PET-OMAD-S (machine-learned potential) run on Mg2RuGa (P6_3/mmc) finished: isotropic shear modulus μ (Hill approximation) = 38.23 GPa, Young's modulus (Voigt–Reuss–Hill average) = 100.3 GPa, C11 = 162.4 GPa, C12 = 95.94 GPa, C13 = 53.78 GPa, C33 = 107.4 GPa
revTPSS run on GeSn11 (P31m) (remark: doubtful: it includes the strain energy of another functional's geometry) finished: ΔE_f = 0.02 eV atom⁻¹
DFT-HSE06 run on BaCaMg4P4 (Cmmm) finished: density ρ = 2.917 g cm⁻³, mean nearest-neighbor separation = 2.740 angstrom, cell length a = 5.880 angstrom, lattice parameter b = 13.14 angstrom, lattice parameter c = 5.873 angstrom, avg. NN distance at the P site (4 neighbors) = 2.569 angstrom
MACE-MPA-0 (machine-learned potential) run on CsNiBr3 (P63/mmc) finished: ΔE_f = -1.10 eV atom⁻¹